With WC, we obtain for intermetallic Mo$_{4}$W$_{3}$Al (Pmmm) (on the lattice of Ta4W3Al) an electronic density of states near the Fermi level (within about 0.2 eV) of 0.843 states/eV per atom.